formula; space group; case; functional; remark; surface energy σ [J/m2]
monoclinic Pt3Si(11-1); -; -; DFT (r2SCAN); -; 1.6
LaTaNi2Si2(0001); P-3m1, No. 164; no spin; DFT (r2SCAN); -; 1.4
Ba2RhPd(20-21); P-3m1, No. 164; -; DFT (r2SCAN); -; 0.6
Cs4K3Ge13(10-11); P3m1, No. 156; -; DFT (r2SCAN); -; 0.1
CaSnAs2(10-17); R-3m, No. 166; -; r²SCAN+rVV10; -; 0.5
LiCu5As2S8; Pm; (010) surface; DFT (r2SCAN); may be polar; 0.4
BeAl2O4(100); Fd-3m, No. 227; -; DFT (r2SCAN); -; 1.7
Mn7Ni5Al4(100); P-43m, No. 215; -; DFT (r2SCAN); -; 1.8
VW(221); Fd-3m, No. 227; -; DFT-PBEsol; -; 3.4
RhSb2; P21/c; (100) surface; r²SCAN+rVV10; -; 1.1
K2Zn3Se4(001); Ibam, No. 72; -; DFT (r2SCAN); may be polar; 0.9
Ba2Cu3Ag14(0001); R-3m, No. 166; -; DFT (r2SCAN); -; 0.9